First-principles data

[transition-state theory on HSE06-D3(BJ)//r²SCAN+rVV10] amorphous Ta2O5 surface with an OH density of 4.7 nm⁻², reaction C4H10O3P* + H2O → BuPO3H2 + OH* at a full inhibitor layer of butylphosphonic acid (bound by BuPO3H2 + OH* → PC4H10O3* + H2O; 4.7 per nm²), surface cell area 1.27 nm², p = 10 Pa (remark: r2SCAN+rVV10 missed its lab check on layers' densities and losses; a higher saddle may lie on the way; no saddle was found; one patch of a glass that a learned potential made; the barrier from the intact adsorbed state is unknown; the loss may only thin the layer; the reference surface relaxed to a lower form; the slab has a lower form): common logarithm of the net per-site reaction rate in s⁻¹ at 150 °C, competition from other reactions ignored = -9.3, common logarithm of the net per-site reaction rate in s⁻¹ at 250 °C, competition from other reactions ignored = -5.7, common logarithm of the net per-site reaction rate in s⁻¹ at 350 °C, competition from other reactions ignored = -3.3, common logarithm of the net per-site reaction rate in s⁻¹ at 450 °C, competition from other reactions ignored = -1.5
[PBEsol on r²SCAN geometries] Pt (space group Fm-3m), Pt-site Pb at the (111) ISF (remark: not checked against measurements): ΔE_seg (site adjacent to the fault plane, nearest position, negative = segregation favored) = -0.249 eV